ThFe2Ge2 (I4/mmm, No. 139) / r2SCAN / density: 9.21 g cm⁻³ / formation energy ΔE_cp relative to the most competing phases: -7 meV atom⁻¹ / atomisation energy per atom: 5.03 eV per atom / electronic density of states at the Fermi level N(E_F): 0.35 per eV per atom
SrDy3Mn4Si4 (P4mm, No. 99) / r2SCAN / density: 6.19 g cm⁻³ / formation energy ΔE_cp relative to the most competing phases: 37 meV atom⁻¹ / electronic density of states at the Fermi level N(E_F): 0.52 per eV per atom
Zn3BeS4 (R3m) / r2SCAN / density: 3.78 g cm⁻³ / formation energy ΔE_cp relative to the most competing phases: 36 meV atom⁻¹ / atomisation energy per atom: 3.50 eV per atom
La3MoO6 (R-3) / r²SCAN+U / density: 6.12 g cm⁻³ / formation energy ΔE_cp relative to the most competing phases: 45 meV atom⁻¹
Ho2GaSe (Cmcm, No. 63) / r2SCAN / density: 8.57 g cm⁻³ / formation energy ΔE_cp relative to the most competing phases: -11 meV atom⁻¹ / electronic density of states at the Fermi level N(E_F): 0.36 per eV per atom
Hf2Cr2C3 (C2/m, No. 12), no spin / r2SCAN / density: 10.20 g cm⁻³ / atomisation energy per atom: 6.62 eV per atom / electronic density of states at the Fermi level N(E_F): 0.579 per eV per atom
TbTiO3F (C2/m, No. 12) / r2SCAN / density: 5.55 g cm⁻³ / formation energy ΔE_cp relative to the most competing phases: 48 meV atom⁻¹
CuIn5Te8 (P-4, No. 81) / r²SCAN+rVV10 / density: 5.81 g cm⁻³ / formation energy ΔE_cp relative to the most competing phases: 8 meV atom⁻¹ / atomisation energy per atom: 3.07 eV per atom
L12 FePt3 (Pm-3m) / r2SCAN / density: 18.17 g cm⁻³ / formation energy ΔE_cp relative to the most competing phases: -32 meV atom⁻¹ / atomisation energy per atom: 5.73 eV per atom / electronic density of states at the Fermi level N(E_F): 0.73 per eV per atom [measured: density 18.41 g/cm³ (isoferroplatinum, calculated from X-ray cell)]
Sc6Se5 (R3m, No. 160) / r2SCAN / density: 4.70 g cm⁻³ / formation energy ΔE_cp relative to the most competing phases: 57 meV atom⁻¹ / atomisation energy per atom: 4.96 eV per atom / electronic density of states at the Fermi level N(E_F): 0.68 per eV per atom
ordered Hg0.25Zn0.75Te (Pmn21, No. 31) / r2SCAN / density: 6.25 g cm⁻³ / formation energy ΔE_cp relative to the most competing phases: 10 meV atom⁻¹ / atomisation energy per atom: 2.21 eV per atom
SrPtSi (P213) / r2SCAN / density: 7.49 g cm⁻³ / formation energy ΔE_cp relative to the most competing phases: -153 meV atom⁻¹ / atomisation energy per atom: 5.14 eV per atom / electronic density of states at the Fermi level N(E_F): 0.17 per eV per atom